evGW0@r2SCAN run on SnRhNb half-Heusler, -0.75% uniaxial strain parallel to [111] finished: computed energy gap = 1.01 eV
r²SCAN run on SrIrFeB2 [I-4m2] finished: a-axis length = 3.801 angstrom, c = 10.69 angstrom, mass density = 7.682 g/cm^3, mean nearest-neighbor separation = 2.299 angstrom